DFT results

compound	symmetry	functional	result
SrNi$_4$Ga$_8$	I4/mmm	r²SCAN	mean Bader charge (Sr) 1.25 e; mean Bader charge (Ni) -0.39 e; mean Bader charge (Ga) 0.04 e
ordered Mg$_{0.5}$Zn$_{0.5}$Po	I$\bar{4}$2d	r²SCAN+rVV10	mean Bader charge (Mg) 1.56 e; mean Bader charge (Zn) 0.50 e; mean Bader charge (Po) -1.03 e
Ba$_2$PdAu$_3$Ge$_4$	P$\bar{4}$m2	r²SCAN	mean Bader charge (Ba) 1.31 e; mean Bader charge (Pd) -0.49 e; mean Bader charge (Au) -0.83 e; mean Bader charge (Ge) 0.09 e
CaAg$_6$Sn$_6$	Immm	r²SCAN	mean Bader charge (Ca) 1.38 e; mean Bader charge (Ag) -0.20 e; mean Bader charge (Sn) -0.03 e
Sr$_2$IrGe	Amm2	r²SCAN	mean Bader charge (Sr) 1.32 e; mean Bader charge (Ir) -1.78 e; mean Bader charge (Ge) -0.85 e
TlAlGeO$_4$	P31c	r²SCAN	mean Bader charge (Tl) 0.80 e; mean Bader charge (Al) 2.58 e; mean Bader charge (Ge) 2.53 e; mean Bader charge (O) -1.48 e
HfIrGa	P$\bar{6}$2m	r²SCAN	mean Bader charge (Hf) 1.74 e; mean Bader charge (Ir) -1.84 e; mean Bader charge (Ga) 0.10 e
RhGeRuO$_6$	P4$_2$nm	r²SCAN	mean Bader charge (Rh) 1.64 e; mean Bader charge (Ge) 2.53 e; mean Bader charge (Ru) 1.98 e; mean Bader charge (O) -1.03 e